[r²SCAN] Y4RhAg3 (P4/mmm, no. 123): Im ε_inter at ħω = 3 eV = 6.7, Im ε_inter at ħω = 5 eV = 7.7
[r²SCAN] SrY3In4 (P4/mmm, no. 123): Im ε_inter at ħω = 3 eV = 9.8, Im ε_inter at ħω = 5 eV = 5.3
[r²SCAN] ZrCu2Zn10 (Fmmm, no. 69): Im ε_inter at ħω = 3 eV = 24, Im ε_inter at ħω = 5 eV = 6.2
[r²SCAN] Ca3YIn12 (P4/mmm, no. 123): Im ε_inter at ħω = 3 eV = 5.8, Im ε_inter at ħω = 5 eV = 5.6
[r²SCAN] CaCuGe (P-6m2, no. 187): Im ε_inter at ħω = 0.5 eV = 10, Im ε_inter at ħω = 0.75 eV = 20, Im ε_inter at ħω = 1 eV = 12, Im ε_inter at ħω = 1.25 eV = 1.9, Im ε_inter at ħω = 1.5 eV = 1.1, Im ε_inter at ħω = 2 eV = 12
[r²SCAN] ScNi2Ge (Cmcm): Im ε_inter at ħω = 0.5 eV = 26, Im ε_inter at ħω = 0.75 eV = 34, Im ε_inter at ħω = 1 eV = 30, Im ε_inter at ħω = 1.25 eV = 34, Im ε_inter at ħω = 1.5 eV = 28, Im ε_inter at ħω = 2 eV = 18
[r²SCAN] Ti6SnN (R-3m, no. 166): Im ε_inter at ħω = 0.5 eV = 37, Im ε_inter at ħω = 0.75 eV = 36, Im ε_inter at ħω = 1 eV = 29, Im ε_inter at ħω = 1.25 eV = 30, Im ε_inter at ħω = 1.5 eV = 27, Im ε_inter at ħω = 2 eV = 32
[r²SCAN] Ni21Sb2P6 (Fm-3m, no. 225): Im ε_inter at ħω = 0.5 eV = 95, Im ε_inter at ħω = 0.75 eV = 55, Im ε_inter at ħω = 1 eV = 49, Im ε_inter at ħω = 1.25 eV = 29, Im ε_inter at ħω = 1.5 eV = 22, Im ε_inter at ħω = 2 eV = 17
[r²SCAN] Cr2ZnC (P63/mmc, no. 194): Im ε_inter at ħω = 3 eV = 15, Im ε_inter at ħω = 5 eV = 11
[r²SCAN] La2Pd5P2 (P4/mmm, no. 123): Im ε_inter at ħω = 0.5 eV = 59, Im ε_inter at ħω = 0.75 eV = 47, Im ε_inter at ħω = 1 eV = 27, Im ε_inter at ħω = 1.25 eV = 24, Im ε_inter at ħω = 1.5 eV = 20, Im ε_inter at ħω = 2 eV = 23
[r²SCAN] Mg3Ag (P63cm): Im ε_inter at ħω = 0.5 eV = 50, Im ε_inter at ħω = 0.75 eV = 35, Im ε_inter at ħω = 1 eV = 25, Im ε_inter at ħω = 1.25 eV = 42, Im ε_inter at ħω = 1.5 eV = 38, Im ε_inter at ħω = 2 eV = 23
[r²SCAN] Sr5LaZn6 (Cmmm, no. 65): Im ε_inter at ħω = 0.5 eV = 94, Im ε_inter at ħω = 0.75 eV = 51, Im ε_inter at ħω = 1 eV = 25, Im ε_inter at ħω = 1.25 eV = 15, Im ε_inter at ħω = 1.5 eV = 13, Im ε_inter at ħω = 2 eV = 13
[r²SCAN] Heusler Co2VGa: Im ε_inter at ħω = 0.5 eV = 16, Im ε_inter at ħω = 0.75 eV = 20, Im ε_inter at ħω = 1 eV = 15, Im ε_inter at ħω = 1.25 eV = 9.2, Im ε_inter at ħω = 1.5 eV = 11, Im ε_inter at ħω = 2 eV = 58
[r²SCAN] Sr2LaAu2 (P4/mbm, no. 127): Im ε_inter at ħω = 0.5 eV = 58, Im ε_inter at ħω = 0.75 eV = 51, Im ε_inter at ħω = 1 eV = 37, Im ε_inter at ħω = 1.25 eV = 25, Im ε_inter at ħω = 1.5 eV = 16, Im ε_inter at ħω = 2 eV = 12
[r²SCAN] CaPd4ZnSb2 (R-3m): Im ε_inter at ħω = 0.5 eV = 41, Im ε_inter at ħω = 0.75 eV = 34, Im ε_inter at ħω = 1 eV = 19, Im ε_inter at ħω = 1.25 eV = 15, Im ε_inter at ħω = 1.5 eV = 11, Im ε_inter at ħω = 2 eV = 17
[r²SCAN] Fe4Zn (Fmmm, no. 69): Im ε_inter at ħω = 0.5 eV = 47, Im ε_inter at ħω = 0.75 eV = 32, Im ε_inter at ħω = 1 eV = 22, Im ε_inter at ħω = 1.25 eV = 21, Im ε_inter at ħω = 1.5 eV = 21, Im ε_inter at ħω = 2 eV = 16
[r²SCAN] La3IrPt (C2/m, no. 12): Im ε_inter at ħω = 0.5 eV = 55, Im ε_inter at ħω = 0.75 eV = 40, Im ε_inter at ħω = 1 eV = 37, Im ε_inter at ħω = 1.25 eV = 25, Im ε_inter at ħω = 1.5 eV = 19, Im ε_inter at ħω = 2 eV = 11
[r²SCAN] HfRuRh2B (P4/mmm, no. 123): Im ε_inter at ħω = 0.5 eV = 23, Im ε_inter at ħω = 0.75 eV = 17, Im ε_inter at ħω = 1 eV = 9.0, Im ε_inter at ħω = 1.25 eV = 15, Im ε_inter at ħω = 1.5 eV = 20, Im ε_inter at ħω = 2 eV = 20
[r²SCAN] Sc2Rh5SnSi2 (P4/mbm): Im ε_inter at ħω = 0.5 eV = 41, Im ε_inter at ħω = 0.75 eV = 28, Im ε_inter at ħω = 1 eV = 22, Im ε_inter at ħω = 1.25 eV = 19, Im ε_inter at ħω = 1.5 eV = 16, Im ε_inter at ħω = 2 eV = 16
[r²SCAN] Mg4IrPt3 (P4/mmm, no. 123): Im ε_inter at ħω = 3 eV = 8.8, Im ε_inter at ħω = 5 eV = 5.3
[r²SCAN] Ca4RuGa (C2/c): Im ε_inter at ħω = 0.5 eV = 37, Im ε_inter at ħω = 0.75 eV = 36, Im ε_inter at ħω = 1 eV = 35, Im ε_inter at ħω = 1.25 eV = 30, Im ε_inter at ħω = 1.5 eV = 22, Im ε_inter at ħω = 2 eV = 15
[r²SCAN] SrCu4Ag (Cmmm, no. 65): Im ε_inter at ħω = 0.5 eV = 71, Im ε_inter at ħω = 0.75 eV = 27, Im ε_inter at ħω = 1 eV = 19, Im ε_inter at ħω = 1.25 eV = 19, Im ε_inter at ħω = 1.5 eV = 12, Im ε_inter at ħω = 2 eV = 8.4
[r²SCAN] Ag2HgGeO4 (Fmm2, no. 42): Im ε_inter at ħω = 0.5 eV = 2.7, Im ε_inter at ħω = 0.75 eV = 2.2, Im ε_inter at ħω = 1 eV = 2.2, Im ε_inter at ħω = 1.25 eV = 2.0, Im ε_inter at ħω = 1.5 eV = 1.8, Im ε_inter at ħω = 2 eV = 1.7
[r²SCAN] CaIrPtAl2 (P4/nmm, no. 129): Im ε_inter at ħω = 0.5 eV = 50, Im ε_inter at ħω = 0.75 eV = 42, Im ε_inter at ħω = 1 eV = 29, Im ε_inter at ħω = 1.25 eV = 22, Im ε_inter at ħω = 1.5 eV = 20, Im ε_inter at ħω = 2 eV = 21